Calculated properties

Task: estimate the rev-vdW-DF2//r2SCAN+rVV10 result for adsorbed GaF3 on alpha-cristobalite SiO2(101), 4.9 single SiOH/nm² (coverage 0.61 per nm², intact) (remark: the same calculation in r2SCAN+rVV10 missed its lab check).
Answer: ΔE_ads (negative means binding) -1.46 eV